Calculated properties

According to harmonic transition-state theory on r2SCAN+rVV10//rev-vdW-DF2, CCCHCC(ads) → CHCC(ads) + C2(ads) on mixed-terminated (Al/Ni) NiAl(110) (remark: the same calculation in rev-vdW-DF2 missed its lab check on barriers) has a base-10 logarithm of the forward reaction rate constant in s⁻¹ at 200 °C of -4.6, a base-10 logarithm of the forward reaction rate constant in s⁻¹ at 300 °C of -1.5, a base-10 logarithm of the forward reaction rate constant in s⁻¹ at 400 °C of 0.7 and a log10 kb (s⁻¹ per site, unit coverages) at 300 °C of 1.2.

According to RPBE on rescaled r2SCAN geometries, a free-standing 1.24 nm thick (111) film of Cu (Fm-3m) (6 atomic layers, with 9 F atoms/nm² adsorbed in an ordered layer on the top face, 300 K, current along [1-21]) (remark: not checked against measurements) has a Sharvin conductance per width GSh/W at a Fermi-level offset of -0.2 eV of 14.6 G₀/nm, a Sharvin conductance per width GSh/W at a Fermi-level offset of -0.1 eV of 14.9 G₀/nm, a Sharvin conductance per width GSh/W at a Fermi-level offset of +0.1 eV of 15.2 G₀/nm and a Sharvin conductance per width GSh/W at a Fermi-level offset of +0.2 eV of 15.4 G₀/nm.

At the HSE06 level, oxygen vacancy (V_O) close to the interface between amorphous SiO2 and amorphous InGaZnO4 (within a-InGaZnO4, 4.3 Å beyond interface 2, first shell of 4 Zn) (remark: one site in one model; one charge is only metastable; the glass itself may hold the carrier; a nearby site is lower; a lower state of another sort isn't counted; not converged with the cell's size; a lower structure may be missing; this method missed its lab check) shows an ε(+2/+1) − E_VBM, a-InGaZnO4 of 3.01 eV, an energy from the +2/+1 transition level up to the amorphous InGaZnO4 CBM of -0.38 eV, an ε(+2/+1) − E_VBM, a-SiO2 of 4.18 eV and an energy from the +2/+1 transition level up to the amorphous SiO2 CBM of 3.29 eV.

According to B2GP-PLYP-D3(BJ)//ωB97X-D3(BJ), the gas-phase ion-pair formation e⁻ + Ru(CO)3(OH2) → Ru(CO)3⁻ + H2O⁺ + e⁻ (remark: not checked against measurements) has a thermodynamic threshold energy at 0 K of 11.52 eV.